tetragonal IrCsGe (space group P4/nmm) / r²SCAN+rVV10 / enthalpy of formation -0.32 eV per atom
rhombohedral AgSrSCl (space group R-3m) / r²SCAN+rVV10 / enthalpy of formation -1.72 eV per atom